Simulation summary

HSE run on Cd3Zn3S4Te2 in Cm, neutral Zn-on-Cd antisite (site 3 of 3), 36-atom cell, from the pure elements (remark: doubtful: it includes the strain energy of another functional's geometry) finished: energy of formation = -0.18 eV